{"compound": "Sb2S3", "space_group": "Pnma, no. 62", "system": "scheme: MBD-FI, parts: chains", "method": "HSE06 without dispersion (on r2SCAN+D3's structures)", "binding energy of chains in HSE06 without a dispersion term [meV/Å]": 122}